compound	symmetry	functional	result
LiNi3B2	P6_222	DFT (r2SCAN)	phonon-limited resistivity at 300 K along the best direction in r2SCAN 11.77 μΩ cm; ratio of the highest to the lowest resistivity by direction in r2SCAN 2.80; phonon-limited resistivity at 77 K by Ziman's formula in r2SCAN 2.09 μΩ cm; rise of the phonon-limited resistivity with temperature at 300 K 0.426 % per K; Drude lifetime of the electrons at 300 K in r2SCAN 32.2 fs; plasma energy in r2SCAN 2.72 eV
VWSe2S2	P-6m2	HSE06, on the structure from r2SCAN+U+rVV10, of the electrons alone, at long wavelengths	birefringence 1.682; refractive index 3.625